Simulation summary

Calculations on the neutral point defect H_i in LaPdIn4Ga2 in No. 123 (32-atom cell, from the pure elements) with HSE06 (remark: doubtful: it includes the strain energy of another functional's geometry) yield an E_form of 0.76 eV.
Calculations on the neutral point defect V_W (site 1 of 2) in Cr2TiW2N5 in No. 156 (40-atom cell, from the pure elements) with MACE-MPA-0 (machine-learned potential) yield an E_form of 0.68 eV.
Calculations on a neutral Al-on-Te antisite in Al2SnTe in I-42d (32-atom cell, from the pure elements) with PBEsol (remark: doubtful) yield an E_form of 2.80 eV.
With HSE06, we obtain for the neutral point defect V_O (3-fold site) in SrFeO2Cl in No. 12 (30-atom cell, from the pure elements) (remark: not the ground state; doubtful: it includes the strain energy of another functional's geometry) an E_form of 3.65 eV.
Calculations on a neutral S interstitial in In2STe2 in Fdd2 (30-atom cell, from the pure elements) with PBEsol yield an E_form of 0.09 eV.
With MACE-MPA-0 (machine-learned potential), we obtain for the neutral point defect V_O (6-fold site) in Cd6SnO8 in No. 225 (30-atom cell, from the pure elements) an E_form of 3.45 eV.
With HSE06, we obtain for a neutral In vacancy (site 2 of 5) in In5Al3As8 in Cm (32-atom cell, from the pure elements) (remark: doubtful: it includes the strain energy of another functional's geometry) an E_form of 4.13 eV.
With HSE06, we obtain for the neutral point defect V_Ta in TaAu5 in No. 123 (24-atom cell, Au-rich) (remark: doubtful: it includes the strain energy of another functional's geometry) an E_form of 1.44 eV.
With r²SCAN+SOC, we obtain for the neutral point defect V_Ta in Ti5TaIn4 in No. 123 (40-atom cell, from the pure elements) (remark: doubtful: it includes the strain energy of another functional's geometry) an E_form of 2.48 eV.
With rMS-RPBEl, we obtain for the neutral point defect V_Cu in cubic perovskite KCuF3 (40-atom cell, from the pure elements) (remark: doubtful: it includes the strain energy of another functional's geometry) an E_form of 1.23 eV.
Calculations on a neutral P-on-Se antisite in Ti4C2PSe in P-6m2 (32-atom cell, from the pure elements) with PBEsol yield an E_form of 0.37 eV.
Calculations on the neutral point defect C_i in Y2AuZn3Ga4 in No. 115 (30-atom cell, from the pure elements) with PBEsol yield an E_form of 2.53 eV.
With PBEsol, we obtain for the neutral point defect V_Ge (site 1 of 2) in HfGe2SiO8 in No. 6 (48-atom cell, from the pure elements) (remark: doubtful) an E_form of 11.47 eV.
Calculations on the neutral point defect Nb_i in SrNbIr2Al in No. 119 (25-atom cell, from the pure elements) with PET-OMat-S (machine-learned potential) yield an E_form of 2.21 eV.
Calculations on a neutral Pb interstitial in Pb4S3Se in Pmmm (32-atom cell, from the pure elements) with r²SCAN+rVV10 yield an E_form of 2.75 eV.
With MACE-MPA-0 (machine-learned potential), we obtain for the neutral point defect Ge_Zr (site 1 of 2) in La2Zr2GeO9 in No. 12 (28-atom cell, from the pure elements) an E_form of 4.84 eV.
Calculations on the neutral point defect Sr_i in SrCa2YPd in No. 123 (30-atom cell, from the pure elements) with PET-MAD-S 1.6 (machine-learned potential) yield an E_form of -0.43 eV.
With PBEsol, we obtain for the neutral point defect V_Ge in Hf4AuGeN2 in No. 187 (32-atom cell, from the pure elements) (remark: doubtful) an E_form of 2.35 eV.
Calculations on the neutral point defect Si_Co in Co2AlSi in No. 225 (32-atom cell, from the pure elements) with HSE06 (remark: doubtful: it includes the strain energy of another functional's geometry) yield an E_form of 2.95 eV.
Calculations on the neutral point defect V_Ti (11-fold site) in Ti6AuAs2 in No. 157 (27-atom cell, from the pure elements) with rev-vdW-DF2 (remark: doubtful: it includes the strain energy of another functional's geometry) yield an E_form of 1.44 eV.
With rSCAN, we obtain for the neutral point defect Ag_Sn (site 1 of 2) in AgSn4Sb5 in No. 139 (50-atom cell, from the pure elements) (remark: doubtful: it includes the strain energy of another functional's geometry) an E_form of 0.24 eV.
Calculations on a neutral Pb-on-S antisite in Pb5S2Se3 in C2/m (30-atom cell, from the pure elements) with r²SCAN yield an E_form of 3.37 eV.
Calculations on the neutral point defect V_Si (site 1 of 6) in Si6Ge5Sn in No. 6 (24-atom cell, from the pure elements) with r²SCAN yield an E_form of 2.79 eV.
With r²SCAN, we obtain for the neutral point defect V_Si (site 2 of 2) in SrLaRu2Si2 in No. 99 (24-atom cell, from the pure elements) an E_form of 3.75 eV.